Simulation summary

Calculations on orthorhombic BaPbP2O7 (space group Pnma) with HSE06 hybrid DFT yield a theoretical band gap E_g of 6.02 eV.

With HSE06 hybrid DFT, we obtain for trigonal rubidium copper magnesium chloride (Rb3Cu2MgCl9) (space group P-3m1) a magnitude of the largest Cu magnetic moment within atomic spheres of 0.71 Bohr magnetons.